First-principles data

According to PET-OMat-S (machine-learned potential), a neutral vacancy on the Ta sublattice (next to 6 Co and 6 Ru) in Co5NbRu4Ta2 (space group Pm, No. 6) (24-atom simulation cell, with respect to the elemental phases) has an energy of formation of 4.11 eV.